First-principles data

H2S adsorbed on α-cristobalite SiO2(101) with 2.4 OSiMe3 and 2.4 OH per nm², coverage 0.61 per nm², intact
functional: r2SCAN+rVV10
remark: not checked against measurements; one of several forms of this termination
adsorbate binding energy E_b (more negative = stronger binding): -0.48 eV

acetylacetone (enol) adsorbed on Si(100)-(2×1), with one Cl on each dimer atom, 0.85 intact molecules per nm²
functional: CCSD(T)-corrected RPA+rSE//r2SCAN+rVV10
remark: not checked against measurements
adsorbate binding energy E_b (more negative = stronger binding): -0.40 eV

EtI adsorbed on hydroxylated α-Al2O3(0001), with 15.3 bridging OH per nm², 0.73 intact molecules per nm²
functional: RPBE-D3//r2SCAN+rVV10
remark: not checked against measurements
adsorbate binding energy E_b (more negative = stronger binding): -0.57 eV

tBuCOOH adsorbed on 4H-SiC(0001), with one OH on each top Si atom, 1.02 intact molecules per nm²
functional: rev-vdW-DF2//r2SCAN+rVV10
remark: not checked against measurements; an idealized termination
adsorbate binding energy E_b (more negative = stronger binding): -0.67 eV

Mo((CH3)3CN)2Cl2 adsorbed on Mo(110) precovered with 6.8 N per nm², in-plane cell area 1.75 nm²
functional: optB88-vdW//rev-vdW-DF2
remark: the same calculation in rev-vdW-DF2 missed its lab check on clean surfaces; the surface itself rearranges; the layer rearranges into a higher form than its reference, and a lower one may exist; it may split as it lands
adsorption energy ΔE_ads (exothermic negative): -3.40 eV

single Cl atom adsorbed on an a-HfO2 slab bearing 6.7 OH per square nanometre, 0.84/nm² coverage
functional: ωB97M-V//r2SCAN+rVV10
remark: not checked against measurements; one small patch, and a learned potential made the glass
adsorbate binding energy E_b (more negative = stronger binding): -1.15 eV
adsorption energy per half Cl2 molecule consumed, free Cl2 as reference: 0.10 eV

atomic O adsorbed on bare β-Si3N4(0001), coverage 0.67 per nm²
functional: r2SCAN+rVV10
remark: not checked against measurements; the surface is metastable, as it has a lower form; a bond of the surface opens
adsorbate binding energy E_b (more negative = stronger binding): -4.42 eV
adsorption energy per half O2 molecule consumed, free O2 as reference: -1.59 eV

3-hexyne adsorbed on bare Ru(0001), coverage 0.99 per nm², intact
functional: vdW-DF2
remark: the same calculation in r2SCAN+rVV10 missed its lab check
adsorbate binding energy E_b (more negative = stronger binding): -1.78 eV

TaF5 on 2×1-reconstructed Si0.5Ge0.5(100) with both atoms of each dimer capped by one H, 0.82 intact molecules per nm²
functional: ωB97M-V//r2SCAN+rVV10
remark: not checked against measurements; one random arrangement of the alloy; counts from the monomer, though the vapour can be largely dimers
adsorbate binding energy E_b (more negative = stronger binding): -0.64 eV

Pt(111) with adsorbed H2O
functional: RPBE//rev-vdW-DF2
remark: the same calculation in rev-vdW-DF2 missed its lab check
adsorption energy ΔE_ads (exothermic negative): 0.01 eV

SiH3(NMe2) adsorbed on fluorinated bixbyite In2O3(111), with 3.4 bridging F per nm², 0.56 intact molecules per nm²
functional: ωB97M-V//r2SCAN+rVV10
remark: not checked against measurements; at best metastable, as a reacted form is lower in r2SCAN+rVV10; a bond of the surface opens
adsorbate binding energy E_b (more negative = stronger binding): -1.35 eV

AlMe2Cl adsorbed on bare Ge(100), with buckled dimers (p(2×2)), 0.78 intact molecules per nm²
functional: HSE06-D3//r2SCAN+rVV10
remark: the same calculation in r2SCAN+rVV10 missed its lab check; counts from the monomer, though the vapour can be largely dimers; at best metastable, as a reacted form is lower in r2SCAN+rVV10
adsorbate binding energy E_b (more negative = stronger binding): -1.65 eV